Simulation summary

| compound | symmetry | method | result |
|---|---|---|---|
| La3SnO | Pm-3m | AM05 | Poisson's ratio from the Hill-averaged bulk and shear moduli 0.280; polycrystalline longitudinal elastic wave velocity vl 4.174 km/s; polycrystalline transverse sound velocity 2.308 km/s; Debye temperature ΘD from the average sound velocity 262.2 K |
| GeSb | Fm-3m | LDA | average DOS within approximately ±0.2 eV of the Fermi level 0.482 states/eV per atom; orientationally averaged unscreened plasma frequency 11.17 eV; bulk resistivity × MFP, directional mean 6.133 10⁻¹⁶ Ω m² |